orthorhombic RuMgSi4 (Fmmm, orthorhombic), neutral Si-on-Ru antisite defect, calculated in a cell of 24 atoms | DFT (PBEsol) (remark: doubtful: it relaxed to a cell whose proportions differ from the given one's by over 8%) | density of states within about 0.4 eV of the Fermi level: 0.344 states/eV per atom
orthorhombic CdSiPAs (I2_12_12_1, orthorhombic) | hybrid DFT (HSE06) | lattice constant a: 5.758 Å | lattice constant b: 5.838 Å | lattice constant c: 10.71 Å | density: 4.546 g/cm³ | mean distance to the nearest neighbour: 2.366 Å | mean distance from P to its 2 nearest neighbours: 2.261 Å
tetragonal PtCaGeSi2(100) surface (I4mm, tetragonal), 10.7 Å slab | DFT (PBEsol) | surface energy: 1.00 J/m²
rhombohedral CuYF6 (R-3, rhombohedral), neutral Y-on-Cu antisite defect, 32-site supercell, all Δμ = 0 relative to the elemental phases | SevenNet-l3i5 (machine-learned potential) | defect formation energy: -10.41 eV
rhombohedral GaPd3Ca2 (R-3m, rhombohedral) | r2SCAN+SOC (remark: doubtful: it includes the strain energy of another functional's geometry) | energy of formation: -0.81 eV per atom
trigonal RuKTeO6(11-20) surface (P312, trigonal), 5.2 Å slab | hybrid DFT (HSE06) (remark: not the ground state) | surface energy: 0.39 J/m²
rhombohedral HoOF | SevenNet-l3i5 (machine-learned potential) | volume: 13.2 Å³ per atom
cubic MnCu3LiS4 (P-43m, cubic), neutral Li-on-Mn antisite defect, 36-site supercell, all Δμ = 0 relative to the elemental phases | DFT (PBEsol) | defect formation energy: -0.34 eV
trigonal NiPdCo4(11-20) surface (P3m1, trigonal), 3.8 Å slab | DFT (r2SCAN) | density of states within about 0.2 eV of the Fermi level: 0.792 states/eV per atom | spin polarisation near the Fermi level: -67.36 % | largest spin moment on one atom: 2.180 μB
hexagonal In4Rh2Sc3 (P-6, hexagonal), In-site Cd (12-fold site), 1-in-12 replacement | DFT (LDA) | density of states within about 0.4 eV of the Fermi level: 0.581 states/eV per atom
HgSe (Pnma) | r2SCAN+D3(BJ) | density: 8.474 g/cm³ | mean distance to the nearest neighbour: 2.503 Å | lattice constant a: 7.473 Å | lattice constant b: 6.591 Å | lattice constant c: 4.449 Å | mean distance from Se to its 2 nearest neighbours: 2.505 Å [experiment: HgSe (zincblende, F-43m): density 8.24 g/cm³ (calculated from unit cell)]
Y2Pt (Pnma), (001) surface, 8.7 Å film | hybrid DFT (HSE06) | density of states within about 0.4 eV of the Fermi level: 0.784 states/eV per atom
tetragonal In2Pd4Ca(100) surface (P4_2/mnm, tetragonal), 3.9 Å slab | TASK | work function: 3.93 eV
TiMo2S6 (Cm) | HSE06+D3(BJ) (remark: doubtful: it includes the strain energy of another functional's geometry) | energy of formation: -1.12 eV per atom
cubic Pd6BBi2(111) surface (Fm-3m, cubic), 14.5 Å slab | DFT (r2SCAN) (remark: doubtful) | density of states within about 0.2 eV of the Fermi level: 0.503 states/eV per atom
monoclinic Bi2In3Ca(110) surface (C2/c, monoclinic), 11.2 Å slab | HISS (remark: doubtful: it includes the strain energy of another functional's geometry) | surface energy: 0.24 J/m²